Task: estimate the r2SCAN result for beta-sulfur trioxide.
Answer: r2SCAN-calculated ε_inf 2.32

Task: estimate the r2SCAN result for rhombohedral BaSi(BO3)2 (R-3c).
Answer: r2SCAN-calculated ε_inf 3.00

Task: estimate the r2SCAN result for orthorhombic AgB3O5 (P212121).
Answer: r2SCAN-calculated ε_inf 2.66

Q: What does r2SCAN give for cubic Ba2TiPoO6 (Fm-3m)?
A: The r2SCAN-calculated ε_inf is 5.97.

Q: What does r2SCAN give for tetragonal Zn3SnAs2Te2 (P-4m2)?
A: The r2SCAN-calculated ε_inf is 10.42.

Q: What does r2SCAN give for cubic lithium molybdate (Fd-3m)?
A: The r2SCAN-calculated ε_inf is 3.31.

Q: What does r2SCAN give for RbNaTlGaF6 (F-43m)?
A: The r2SCAN-calculated ε_inf is 2.49.

Task: estimate the r2SCAN result for 3R-molybdenum sulfide selenide.
Answer: r2SCAN-calculated ε_inf 12.63

Q: What does r2SCAN give for tetragonal bismuth palladium oxide (Bi2PdO4) (P4/ncc)?
A: The r2SCAN-calculated ε_inf is 6.48.

Task: estimate the r2SCAN result for GeSi4C5 (I-4).
Answer: r2SCAN-calculated ε_inf 6.74

Task: estimate the r2SCAN result for trigonal yttrium oxycyanamide (P-3m1).
Answer: r2SCAN-calculated ε_inf 3.80

Q: What does r2SCAN give for cubic yttrium oxide?
A: The r2SCAN-calculated ε_inf is 3.75.
As measured, it has an electronic permittivity of 3.72 (square of refractive index).

Q: What does r2SCAN give for monoclinic ordered OsGa0.5Al1.5 (C2)?
A: The r2SCAN-calculated ε_inf is 18.71.

Q: What does r2SCAN give for tetragonal beryllium tungsten nitride (Be3WN4) (I-42m)?
A: The r2SCAN-calculated ε_inf is 5.92.

Task: estimate the r2SCAN result for chalcopyrite lithium aluminum telluride.
Answer: r2SCAN-calculated ε_inf 5.60

Task: estimate the r2SCAN result for trigonal sodium copper iodide (NaCuI2) (P3m1).
Answer: r2SCAN-calculated ε_inf 4.29